With DFT (r2SCAN), we obtain for LaNiGe3 (space group I4mm) a density of states within about 0.2 eV of the Fermi energy of 0.232 states/eV per atom.
With DFT-PBEsol, we obtain for the (0001) surface of TaMo6 (space group R-3m) (19.1 Å film) a density of states within about 0.2 eV of the Fermi energy of 0.689 states/eV per atom.
With DFT (LDA), we obtain for Y2HfGa2 (space group P4/mbm) (remark: doubtful) a density of states within about 0.2 eV of the Fermi energy of 0.829 states/eV per atom.
Calculations on the (101) surface of TiPd3Zn2 (space group P4/mmm) (11.0 Å film) with DFT (LDA) yield a density of states within about 0.2 eV of the Fermi energy of 0.748 states/eV per atom and a highest spin moment of any atom of 0.001 Bohr magnetons.
With SOGGA, we obtain for the WIr3(111) surface (space group Pm-3m) (8.9 Å thick layer) a density of states within about 0.2 eV of the Fermi energy of 0.633 states/eV per atom.
Calculations on the ZrVSb(100) surface (space group I4/mmm) (8.0 Å thick layer) with DFT (r2SCAN) yield a density of states within about 0.2 eV of the Fermi energy of 0.668 states/eV per atom.
Calculations on the (100) surface of Co4Ni8Cu (space group C2/m) (7.7 Å film) with DFT (r2SCAN) yield a density of states within about 0.2 eV of the Fermi energy of 0.997 states/eV per atom, a spin polarization around the Fermi energy of -67.41 % and a highest spin moment of any atom of 2.135 Bohr magnetons.
Calculations on the (111) surface of Y3Al (space group Pm-3m) (8.2 Å film) with DFT (r2SCAN) yield a density of states within about 0.2 eV of the Fermi energy of 1.145 states/eV per atom.
With hybrid DFT (HSE06), we obtain for BaNi2Ga2 (space group I4/mmm) a density of states within about 0.2 eV of the Fermi energy of 0.484 states/eV per atom.
With SOGGA, we obtain for TaSnPtS6 (space group Cm) a density of states within about 0.2 eV of the Fermi energy of 0.410 states/eV per atom.
With DFT-PBEsol, we obtain for the (001) surface of Nb10Mo (space group C2/m) (6.2 Å film) a density of states within about 0.2 eV of the Fermi energy of 1.122 states/eV per atom.
Calculations on TiNi4Cu3 (space group I4/mmm) with hybrid DFT (HSE06) yield a density of states within about 0.2 eV of the Fermi energy of 0.380 states/eV per atom.
Calculations on Ni2Sn3 (space group P63/mmc) with DFT-PBEsol yield a density of states within about 0.2 eV of the Fermi energy of 0.340 states/eV per atom, a Voigt–Reuss–Hill shear modulus of 52.40 GPa, an E_Hill of 135.5 GPa, an elastic stiffness constant C11 of 169.0 GPa, an elastic stiffness constant C12 of 87.64 GPa and an elastic stiffness constant C13 of 71.09 GPa.
With r²SCAN+SOC, we obtain for Y3IrPd2Al3 (space group P-62m) a density of states within about 0.2 eV of the Fermi energy of 0.614 states/eV per atom.
Calculations on Ti4MoIr3 (space group I4/mmm) with DFT (r2SCAN) yield a density of states within about 0.2 eV of the Fermi energy of 0.508 states/eV per atom.
Calculations on the Mg3Zr2(10-11) surface (space group R-3m) (11.0 Å thick layer) with v2-sregTM yield a density of states within about 0.2 eV of the Fermi energy of 0.856 states/eV per atom.